First-principles data

amorphous 2:1:3 indium-gallium-zinc oxide, O atom (bonded to 4 In; 2.80 Å from the defect) at an O vacancy holding two H (charge +2; as one H on metal and a hydroxyl; the missing O was bonded to 2 In and 2 Zn; nearest metals In at 2.1 Å, In at 2.2 Å, Zn at 2.6 Å, Zn at 3.1 Å and Zn at 3.2 Å) / HSE06 on r²SCAN geometries (remark: such values missed their lab check; a learned potential made the glass) / ¹⁷O C_Q 2.48 MHz
O vacancy with added 2 F near the interface of SiO2 on Si(001) (model 2), z = 0.8 Å into Si, with z = 0 at interface 1 / DFT-HSE06 (remark: one site in one model; shallow levels aren't counted) / q for all EF within the Si band gap 0.00 e
single As vacancy near where Al₂O₃ meets the Ga-terminated (001) face of GaAs, 1.7 Å inside GaAs from interface 1, the cation-terminated top GaAs (001) surface capped by Al₂O₃ / HISS (remark: one site in one model; the defect moves or rebonds away from this site; includes a wider rearrangement of the stack; the same calculation in HSE06 missed its lab check) / -1/-3 CTL relative to the GaAs VBM 1.55 eV
monoclinic ZrO₂(1̄11) hydroxylated to 4.5 bridged OH groups/nm², B atom (in BCl2; bonded to 2 Cl, and to 2 O of the surface) of the adsorbed product of the step O-H* + BCl3 → O-BCl2* + HCl, adsorbed at a surface density of 0.75 × 10¹⁴ per cm² / r²SCAN ΔSCF on r²SCAN+rVV10 geometries (remark: its lab check passed, but had no case like this; the product may have lower forms) / B 1s BE (vs. E_vac of the adsorbate-free surface, one-point calibration to experiment) 196.91 eV
cubic BN (F-43m) doped with Se on 3.12% of the N sites (2.7×10²¹ cm⁻³), periodic neutral impurities, r2SCAN lattice of the undoped host, spin-orbit coupling neglected / HSE06 on r²SCAN geometries (remark: not checked against measurements) / EV(doped) − EV(undoped) with the host cores aligned 0.167 eV / retained spectral weight at the valence band maximum (VBM) 88 % / fraction of the valence band edge state on selenium 9.6 % / doping-induced conduction band edge shift (aligned at the host cores) -0.325 eV / retained spectral weight at the conduction band minimum (CBM) 98 % / atom-projected weight of Se at the conduction band edge EC 6.0 %
a free-standing (210) film of 8 cation layers cut from antipolar orthorhombic (Pbca) HfO2, indexed on a 10.0 × 5.2 × 5.0 Å cell, with 3 H2O taken up on each face per 73 Å² cell / r²SCAN+rVV10 (remark: not checked against measurements; sensitive to the arrangement of H; the k-mesh can miss a band edge) / χ (bulk CBM, two-surface average) 1.83 eV
alpha-Al2O3 [R-3c], C on O's site next to C on O's site, charge 0, spin 1, about C1 symmetry, nucleus: Al with 5 O at 1.86 to 2.06 Å, 3.28 Å from the atom with the most spin / PBEsol on HSE06 geometries / ²⁷Al quadrupolar coupling constant -4.75 MHz / Voronoi atomic spin population ρ 0.057 electrons
Co [P6₃/mmc], sheared along [11̄00] on (0001), cell otherwise free to relax / DFT-r2SCAN (remark: not checked against measurements; this functional wrongly puts hcp cobalt above fcc, which may make its peak early) / engineering shear strain γ at the ideal shear strength 8.8 %
amorphous 2:3:1 indium-gallium-zinc oxide, O atom (bonded to 3 Ga at 1.83 to 1.89 Å), quenched sample no. 8, free of defects / LAK on r²SCAN geometries (remark: such values missed their lab check; a learned potential made the glass) / ¹⁷O C_Q 5.48 MHz
H₃PO₄-promoted Si–N bond cleavage by H2O in aqueous solution at a SiH-NH corner of the silicon nitride model cage Si₄(NH)₆ (H on the other corners), 3 additional explicit water molecules, 1 M etchant, associative mechanism / ωB97M-V/SMD//B3LYP-D4 (remark: this method missed its lab check; no saddle was found, so a constrained structure stands in for it) / relative electronic energy of TS1 (Si–O bond forming, separated reactants = 0) -55.9 kJ mol⁻¹
4H-SiC [P6₃mc], vacancy-F pair (VC–FC), kk configuration on C sites, total magnetic moment 0 μ_B for q = +3 and 1 μ_B for q = +2, metastable configuration for q = +3 / HISS (remark: such values missed their lab check) / full width at half maximum of the emission band at 0 K for electron capture at charge +3 0.42 eV / emission bandwidth at 0 K for hole capture by a center of charge +2 0.42 eV
bare tetragonal SrTiO3(001), SrO-ended, ordered monolayer of the sulfonic acid C8H18O3S (R-SO3H → RSO3* + H*, R = octyl, H* on a surface anion), 3.3 molecules per nm², 1 per cell / rev-vdW-DF2 (remark: this kind of calculation missed its lab check; such tilts were far too large) / chain tilt angle from the surface normal 52 degrees
a shorted capacitor of polar (Pca21) Hf0.5Zr0.5O2 (001) between Mo(110) electrodes, 8 cation planes thick, ordered alloy, bcc Mo strained to fit the film, abrupt single-domain model, polarization counted from cubic fluorite, with 1/2 O removed and 1/2 F added for each outermost cation at its top interface / RPBE on r²SCAN+rVV10 geometries (remark: not checked against measurements; such voltages were far off in lab checks, mostly with the wrong sign) / built-in voltage Vbi (top minus bottom electron barrier, D = 0) 0.01 V
one V atom on free-standing monolayer 1H-MoTe2 with one Te vacancy in the upper face / rev-vdW-DF2 on r²SCAN+rVV10 geometries (remark: not checked against measurements; the top is a crossing of two electronic states; from below, a trap on the path costs more to leave; assumes that the spin changes freely; leaving the opening costs more) / activation energy for passing through the sheet from above, starting from the landing site 2.99 eV / ΔE‡ for upward passage through the sheet, relative to the landing site on the lower face 0.44 eV
Si₂Cl₆ on Co/Si-terminated CoSi(100) + 0.6 iPr-dad/nm² precoverage, 1.56 nm² cell, iPr-dad: 1,4-diisopropyl-1,4-diazabutadiene / rev-vdW-DF2 (remark: this method missed its lab check on clean surfaces; an adsorbed state may be short-lived; the clean surface's cell may differ in width) / adsorption energy relative to that on the clean surface (positive = destabilized) 0.14 eV
NbC [Fm3̄m], migration of the B interstitial, rate-limiting transition state for 3D diffusion, B adjacent to 2 C / DFT-r2SCAN / B Bader charge 1.17 e / volume of the B atom's Bader basin 3.7 Å^3
bare NiSi(010), in the setting Pnma, whose b is the shortest axis, recoil ejection of Ni from the surface, Ni given momentum along the outward surface normal, 3 Ni-Ni and 4 Ni-Si bonds to the rest of the surface, Δz = 0.03 Å below the highest atom, 1.13 nm² cell, 0 K / RPBE on r²SCAN geometries (remark: not checked against measurements) / neutral Ni removal energy at frozen geometry 5.33 eV
amorphous Ga-Zn-O with Ga:Zn = 2:1, O atom (bonded to 2 Ga and 1 Zn; 2.50 Å from the defect) at interstitial H (charge -1; as H on metal; nearest metals Zn at 1.6 Å, Ga at 1.8 Å, Ga at 2.9 Å, Zn at 3.1 Å and Zn at 3.2 Å) / DFT-r2SCAN (remark: such values missed their lab check; a learned potential made the glass; usually not the lowest form at this charge) / ¹⁷O C_Q 5.76 MHz / electric-field-gradient (EFG) asymmetry η 0.63
amorphous In-Ga-Zn oxide (In:Ga:Zn = 1:1:2), In atom (neighbours O at 2.15, 2.16, 2.19, 2.20, 2.33 and 2.60 Å; nearest metal Zn at 3.16 Å; 3.96 Å from the defect) at an O vacancy holding one H (charge 0; as H on metal; the missing O was bonded to 1 In, 1 Ga and 1 Zn; nearest metals In at 2.0 Å, Zn at 2.2 Å, Ga at 2.4 Å, Zn at 3.1 Å and Zn at 3.2 Å) / HSE06 on r²SCAN geometries (remark: not checked against measurements; a learned potential made the glass; it may ionize in a larger cell; this method's Ga and In couplings were 30 to 70% too small in two measured radicals; the isotropic part lacks core polarization; this form is never the stable one in HSE06) / a_iso(¹¹⁵In) 130 MHz / principal value of A(¹¹⁵In) with the smallest magnitude 128 MHz / intermediate-magnitude principal value of the ¹¹⁵In hyperfine tensor 128 MHz / ¹¹⁵In hyperfine coupling tensor principal component (largest in magnitude) 134 MHz
free-standing (001) slab of antipolar orthorhombic (Pbca) ZrO₂ with 6 cation layers, indexing cell: 10.1 × 5.3 × 5.1 Å, surfaces: bare, defects per 53 Å² cell: 1 Sr_Zr and 1 V_O, dopant position: outermost cation layer / r²SCAN+rVV10 (remark: not checked against measurements) / dopant-induced mean bond-vector change of cation layer 1 (layers counted from the face near the dopants) 0.74 angstrom / dopant-induced mean bond-vector change of cation layer 2 (layers counted from the face near the dopants) 0.31 angstrom / dopant-induced mean bond-vector change of cation layer 3 (layers counted from the face near the dopants) 0.08 angstrom / dopant-induced mean bond-vector change of cation layer 4 (layers counted from the face near the dopants) 0.04 angstrom / dopant-induced mean bond-vector change of cation layer 5 (layers counted from the face near the dopants) 0.02 angstrom / dopant-induced mean bond-vector change of cation layer 6 (layers counted from the face near the dopants) 0.01 angstrom
CuAl₂ [I4/mcm], Zr randomly substituted for Al, c = 11.9/100 per lattice site, or 18% relative to Al sites only / DFT-PBEsol (remark: many defects may have changed form on relaxing) / RMS atomic displacement from lattice sites 0.32 angstrom / greatest principal strain in any simulation cell with respect to the perfect crystal of equal volume, uncertain by ≤2 points 2.3 %
GaAs, N-Ga pair (NAs–GaAs), charge 0, spin 1, about Cs symmetry, nucleus: Ga with 4 Ga at 2.44 to 2.59 Å, part of the defect and with the most spin / DD-PBE0 on HSE06 geometries (remark: the ground state is unsure) / Voronoi atomic spin population ρ 0.472 electrons
near-interface Si dangling bond (back bonds: 2 Si, 1 O) in Al₂O₃ on Si(001), 0.6 Å into the Si from interface 2, the lower (001) face of Si against Al2O3, total charge 0, reaction: Si-H → H in one of that atom's back bonds / DFT-r2SCAN (remark: one path at one site in one model; the same calculation in HSE06 missed its lab check) / ΔE‡ (forward) 2.01 eV / reverse barrier 0.04 eV / reaction energy 1.96 eV
amorphous In-Ga-O with In:Ga = 1:2, In atom (bonded to 5 O; 3.17 Å from the defect) at an O vacancy (charge 0; the missing O was bonded to 1 In and 2 Ga; nearest metals Ga at 1.5 Å, In at 1.9 Å, Ga at 2.4 Å, In at 3.2 Å and Ga at 3.6 Å) / HSE06 on r²SCAN geometries (remark: such values missed their lab check, which had only other elements; a learned potential made the glass) / QCC C_Q for In-115 -285 MHz